PbSn5Te6 [C2/m] was studied in PET-OMAD-S (machine-learned potential), where its minimum optical phonon frequency ω_min at the Γ point (imaginary modes negative) equals 30.08 cm^-1.

rhombohedral Hg4RbP3 [R-3m] was studied in MACE-MPA-0 (machine-learned potential), where its minimum optical phonon frequency ω_min at the Γ point (imaginary modes negative) equals -27.32 cm^-1.

Within PET-OMat-S (machine-learned potential), hexagonal GaMnWC [P-6m2] is found to have a minimum optical phonon frequency ω_min at the Γ point (imaginary modes negative) of 62.47 cm^-1.

La3NiGa5 [P-62m] was studied in PET-OMat-S (machine-learned potential), where its minimum optical phonon frequency ω_min at the Γ point (imaginary modes negative) equals 71.87 cm^-1.

Within PET-OMat-S (machine-learned potential), tetragonal Ga4Fe5Mn [P4/mmm] is found to have a minimum optical phonon frequency ω_min at the Γ point (imaginary modes negative) of 78.71 cm^-1.

Within SevenNet-l3i5 (machine-learned potential), tetragonal ZrSc2Hg [P4/mmm] is found to have a minimum optical phonon frequency ω_min at the Γ point (imaginary modes negative) of 33.05 cm^-1.

Within MACE-MPA-0 (machine-learned potential), BaMg5Ni2 [Immm] is found to have a minimum optical phonon frequency ω_min at the Γ point (imaginary modes negative) of 69.74 cm^-1.

Within PBEsol, Yb4Bi2O [I4/mmm] is found to have a minimum optical phonon frequency ω_min at the Γ point (imaginary modes negative) of 52.90 cm^-1, a strong optical absorption onset E_onset at 10 μm⁻¹ of 1.409 eV, a reflectance R at λ = 589 nm of 36.32 %, a RI at 589 nm of 3.596, an extinction coefficient κ (λ = 589 nm) of 1.211 and a RI at 193 nm of 1.263.

tetragonal CoMn2Ge [P4/mmm] was studied in PBEsol, where its minimum optical phonon frequency ω_min at the Γ point (imaginary modes negative) equals 189.6 cm^-1.

tetragonal HgNi2Co [P4/mmm] was studied in PET-OMat-S (machine-learned potential), where its minimum optical phonon frequency ω_min at the Γ point (imaginary modes negative) equals 79.90 cm^-1.

tetragonal Pt5W [P4/mmm] was studied in r²SCAN, where its minimum optical phonon frequency ω_min at the Γ point (imaginary modes negative) equals 44.11 cm^-1.

Within PBEsol, tetragonal ZnAg4Sc5 [P4/mmm] is found to have a minimum optical phonon frequency ω_min at the Γ point (imaginary modes negative) of 54.47 cm^-1.